Q: What does hybrid DFT (HSE06) give for polar orthorhombic ZrO$_{2}$ (space group 29) with a cation-site Ce fraction of 6.25% (zero stress, one Zr$_{30}$Ce$_{2}$O$_{64}$ special quasirandom structure (SQS)) (remark: not checked against measurements)?
A: The lattice parameter a is 5.287 Å, the unit-cell parameter b is 5.082 Å and the lattice parameter c is 5.109 Å.

Q: What does r²SCAN+rVV10//rev-vdW-DF2 give for Ni(PF$_{3}$)$_{4}$ on Ni-terminated delta-Ni$_{2}$Si(100) (axes b < a < c) (remark: the same calculation in rev-vdW-DF2 missed its lab check; some starts fell apart, so it may be short-lived)?
A: The adsorption energy (negative values indicate binding) is -0.83 eV and the formation energy w.r.t. Ni(s) + HF(g) + PH$_{3}$(g) + H$_{2}$(g) is -9.06 eV.